First-principles data

Formula & System & Theory & Remark & Initial-state O 1s binding-energy shift (relative to its element's mean in the defect-free film) [eV] & Initial-state O 1s binding-energy shift (relative to the same atom without the defect) [eV] \\
\hline
a-InZnO (In:Zn = 1:3) & O atom (bonded to 4 Zn; 3.68 Å from the defect) at interstitial H (charge +1; as a hydroxyl; nearest metals Zn at 2.4 Å, In at 2.5 Å, Zn at 2.5 Å, In at 2.6 Å and Zn at 3.0 Å) & r2SCAN & not checked against measurements; a learned potential made the glass; without the cell's charged background, about 0.2 eV higher per unit of positive charge; with the core hole its sign may differ & -0.33 & 0.03 \\
a-In–Ga–Zn–O with cation ratio In:Ga:Zn = 2:1:3 & O atom (bonded to 2 In, 1 Ga and 1 Zn; 3.06 Å from the defect) at an O vacancy (charge 0; the missing O was bonded to 2 In and 1 Zn; nearest metals In at 2.0 Å, Zn at 2.3 Å, In at 2.6 Å, Zn at 2.6 Å and In at 3.0 Å) & r2SCAN & not checked against measurements; a learned potential made the glass; it may ionize in a larger cell; with the core hole its sign may differ & 0.01 & -0.04 \\
a-InGaO (In:Ga = 2:1) & O atom (bonded to 2 In and 1 Ga; 3.80 Å from the defect) at interstitial H (charge -1; as H on metal; nearest metals In at 1.7 Å, Ga at 2.6 Å, In at 2.8 Å, In at 3.0 Å and In at 3.4 Å) & r2SCAN & not checked against measurements; a learned potential made the glass; usually not the lowest form at this charge; includes a lasting rearrangement of the glass; without the cell's charged background, about 0.2 eV higher per unit of positive charge; with the core hole its sign may differ & -0.37 & 0.19 \\
a-In–Ga–Zn–O with cation ratio In:Ga:Zn = 2:1:1 & O atom (bonded to 2 In and 2 Zn; 2.90 Å from the defect) at an O vacancy (charge 0; the missing O was bonded to 2 In, 1 Ga and 1 Zn; nearest metals Ga at 2.2 Å, Zn at 2.2 Å, In at 2.3 Å, In at 2.6 Å and In at 3.0 Å) & r2SCAN & not checked against measurements; a learned potential made the glass; includes a lasting rearrangement of the glass; with the core hole its sign may differ & -0.05 & 0.22 \\